Calculated properties

Calculations on corundum-type gallium(III) oxide (0001) (6.7 Å slab) with GGA-PBEsol yield a mean distance to the nearest neighbour of 1.864 Å, a distance between the film's outermost nuclei of 4.498 Å and a shortest distance between two atoms of 1.780 Å.

With GGA-PBEsol, we obtain for CoPt (001) (space group P2/m, No. 10) (12.9 Å slab) a mean distance to the nearest neighbour of 2.538 Å, a distance between the film's outermost nuclei of 10.85 Å and a shortest distance between two atoms of 2.508 Å.

With rev-vdW-DF2, we obtain for a sheet of Mn2PAsS6 (space group Cm) (1 layer) a mean distance to the nearest neighbour of 2.200 Å, a height between the outermost atoms of 3.128 Å and a lattice constant a of 5.945 Å.

With GGA-PBEsol, we obtain for titanium monoboride (010) (space group Pnma, No. 62) (6.1 Å slab) a mean distance to the nearest neighbour of 1.998 Å, a distance between the film's outermost nuclei of 4.631 Å and a shortest distance between two atoms of 1.715 Å.